Calculated properties

Formula & Symmetry & Method & Remark & Magnetic moment [μB/atom] & lab value \\
\hline
CNSc4 & C2/m, monoclinic & revTPSS & - & 0.00 & - \\
Nb5Ta2W5 & C2/m, monoclinic & r²SCAN & - & 0.00 & - \\
cuspidine-type Ga2La4O9 & - & r²SCAN & - & 0.00 & - \\
Li4Ni3O16Sb2Ti3 & P1, triclinic & r²SCAN+U & - & 0.00 & - \\
Sc4C2Se & Cmcm & r²SCAN & - & 0.00 & - \\
AgSn3Sr3 & C2/m, monoclinic & GGA-PBEsol & - & 0.00 & - \\
PdBe16Sn8Ge7As32 & P2 & r²SCAN & - & 0.00 & - \\
1:2 ordered perovskite Ba3MgNb2O9 & - & r²SCAN & - & 0.00 & - \\
Ge5Te4Se & I4/mmm & r²SCAN+rVV10 & - & 0.00 & - \\
Cu2InGaS4 & I-4 & HSE06 & - & 0.00 & - \\
B3Co7Gd2 & P6/mmm, hexagonal & r²SCAN & the magnetic order is undecided & 0.12 & saturation moment per atom = 0.688 μB \\
HfCuSiAs & P4/nmm & r²SCAN & - & 0.00 & - \\
Ca5Sb2Te2 & Cmce, orthorhombic & HSE06 & - & 0.00 & - \\
Cs3CuS2 & R-3c, rhombohedral & r²SCAN+rVV10 & - & 0.00 & - \\
Bi4Se7Si & P-3m1, trigonal & vdW-DF-cx & - & 0.00 & - \\
CrThSbO6 & P-31c & r²SCAN+U & - & 0.00 & - \\
Zn8Ge8Sb15As & C2 & HSE06 & - & 0.00 & - \\
N2S4O2 & P-1 & r²SCAN+rVV10 & - & 0.00 & - \\
Hf5MnRu4 & P4/mmm & r²SCAN & the magnetic order is undecided & 0.01 & - \\
GeTe4Zn2 & I-4, tetragonal & HSE06+D3 & - & 0.00 & - \\
NaTa4O8 & Cm & r²SCAN & - & 0.00 & - \\
CuHo2Si3 & Fmmm, orthorhombic & r²SCAN & 4f moments left out & 0.00 & - \\
ZrOsAl & Amm2 & r²SCAN & the magnetic order is undecided & 0.14 & - \\
C2GaSnV4 & P-6m2, hexagonal & r²SCAN & the magnetic order is undecided & 0.00 & - \\
AlB31N32 & Imm2, orthorhombic & HSE06+D3 & - & 0.00 & - \\
Ni5RhIn3Pb3 & Pmm2 & r²SCAN & - & 0.00 & - \\
SSe2Zr2 & P2_1/m, monoclinic & r²SCAN+D4 & - & 0.00 & - \\
Nb15O64Sr24Te & R3m, rhombohedral & r²SCAN & the magnetic order is undecided & 0.01 & - \\
NaSe4Tl3 & P2/c, monoclinic & r²SCAN+rVV10 & - & 0.00 & - \\
Bi2O12Sm2Ti3 & I4/mmm, tetragonal & HSE06 & 4f moments left out & 0.00 & - \\
LaPm2Si4 & Immm & r²SCAN & 4f moments left out & 0.00 & - \\
BaCo3O14P4 & P2_1/c, monoclinic & r²SCAN+U & - & 0.00 & - \\